DFT results

With r2SCAN+rVV10, we obtain for NaScHfO4 in Pmc21 an energy separation to the next conduction band at the CBM of 0.09 eV, a smallest energy separation to the next band among states near the valence band maximum of 0.00 eV, a lowest hole effective mass in any crystal direction of 0.91 m_e, a maximum eigenvalue of the hole effective-mass tensor of 6.09 m_e, a splitting between the spin-up and spin-down valence band maxima of 0.00 eV and a VB1–VB2 splitting at the VBM of 0.12 eV.
Calculations on the (11-20) face of Nb2Mn3Co in P63/mmc with r2SCAN yield a surface energy of 2.37 J/m2.
Calculations on ErPd2Si2 in I4/mmm with r2SCAN yield a mass per unit volume of 8.67 g/cc, a signed distance to the hull of all other phases (positive above) of -66 meV atom⁻¹ and a Fermi-level density of states of 0.42 per eV per atom.
With r2SCAN, we obtain for the (010) face of SrMg4Ag in Cmcm a surface energy of 0.62 J/m2.
Calculations on Ho2CuGe4O12 in P-1 with r2SCAN+rVV10 (remark: 4f moments left out; the magnetic order is undecided) yield a largest atomic magnetic moment of 0.70 μ_B, a Js of 0.05 T and a lowest energy among non-FM spin configurations, referenced to FM of -1 meV per magnetic atom.
Calculations on the (100) surface of La5Sn2Te2 in Cmce with r2SCAN (remark: on (100), O next to La, H to La and Sn) yield a ΔE‡_diss(H2O*, r²SCAN) of 0.30 eV and a DFT-r2SCAN transition-state energy for bond cleavage in H2O of -0.467 eV.
Calculations on the (311) face of Hg27PS26 in F-43m with r2SCAN yield a surface energy of 0.38 J/m2.
Calculations on Cs3AlTe3 in P21/c with r2SCAN+rVV10 yield a magnetization M of 0.00 μ_B/atom.